Simulation summary

At the r2SCAN level, GaAl2N3 [Imm2] (lattice fixed to that of ScAl2N3) (remark: without LO-TO splitting) shows an ω_max(Γ) of 646 cm^-1.
According to r2SCAN, rock salt YN [Fm-3m] (+1.5% biaxial strain in (001), no Poisson relaxation) (remark: without LO-TO splitting) has an ω_max(Γ) of 217 cm^-1.
At the PBEsol level, CsInW2O8 [P-3m1] (remark: without LO-TO splitting) shows an ω_max(Γ) of 999 cm^-1.
At the HSE06 level, SrCaRh2Zn [Imm2] (remark: without LO-TO splitting) shows an ω_max(Γ) of 216 cm^-1.